First-principles data

- wurtzite-structure (B4) CoO(0001) with 5.7 bridging OH per nm², standing in for the native oxide of cobalt, reaction Ru(PhEt)(Et-chd) → C16H21Ru* + H* (by C-H scission, and then H2O leaves to the gas, taking the surface's OH with it; Ru(PhEt)(Et-chd) = (1-ethyl-1,4-cyclohexadiene)(ethylbenzene)ruthenium), 1.40 nm² surface unit cell: r²SCAN+rVV10 H-O distance of the bond formed in the reaction, in the product geometry 0.97 Å, C-Co distance of the bond formed in the reaction, in the product geometry 2.04 Å